{"compound": "InGaZnO₄ in the amorphous phase", "system": "H atom (of a hydroxyl; nearest O at 0.987 and 1.77 Å; its O has Ga at 1.89 Å (which has 4 O), In at 2.25 Å (6 O)) at interstitial H (charge -1; as a hydroxyl; nearest metals Ga at 2.5 Å, Ga at 2.7 Å, In at 2.8 Å, Ga at 3.2 Å and Zn at 3.2 Å)", "method": "r²SCAN", "remark": "such values missed their lab check, which had only other elements; a learned potential made the glass; it may ionize in a larger cell; metals trap two of the electrons, and in HSE06 such forms are almost never as stable as charge +1; includes a lasting rearrangement of the glass", "quadrupole coupling C_Q of ²H [MHz]": 0.227, "field-gradient asymmetry η": 0.06}